{"formula": "hydroxylated (001) surface of monoclinic HfO2, bearing 7.6 bridging OH groups per square nanometre", "case": "reaction O-H* + TaCl5 → O-TaCl4* + HCl (first ligand exchange), lateral cell area of 1.06 nm²", "xc": "rev-vdW-DF2//r2SCAN+rVV10", "remark": "r2SCAN+rVV10 missed its lab check on barriers; a lower path may exist; other bonds change too", "barrier for the back reaction of the adsorbed products [eV]": 0.67}